Computed values

the reactant complex of the gas-phase abstraction Al(CH3CH(CH3)O)(CH3)2 + Cl → Al(CH3CH(CH2)O)(CH3)2 + HCl, doublet; ωB97X-D3(BJ); S_rel (298 K, 1 bar, separated reactants as zero): -117.5 J/(mol K); bond length d_Al–Cl of the additional bond between the two reacting species: 2.13 Å; Mayer bond order (MBO) of the additional Al–Cl bond linking the reactants: 1.10; Hirshfeld group charge Q of the atoms originating from the first reactant: 0.25 e; net spin population on the first reactant fragment: 0.97
anatase TiO2(101) after fluorination to 10.3 F nm⁻², ligand transfer F* + AlCl(CH3)2 → CH3* + AlFCl(CH3), which hands CH3 to a top Ti atom (originally bonded to 4 O and 2 F), surface unit cell of 1.16 nm²; r2SCAN+rVV10 (remark: this method missed its lab check on barriers; a higher saddle may lie on the way; its electronic state is in doubt; the path was followed in a higher electronic state); E(TS) − E(adsorbed state): 0.61 eV